First-principles data

[r²SCAN + spin-orbit coupling] PaBr4F in I4/m, #87: valence spin splitting = 0.00 meV, valence spin splitting coefficient α = 0.00 eV Å, conduction spin splitting = 0.00 meV, conduction spin splitting coefficient α = 0.00 eV Å